Na2HgSiS4 in I-42m, on the lattice of Na2HgSiSe4
functional: HSE06
theoretical Eg: 1.74 eV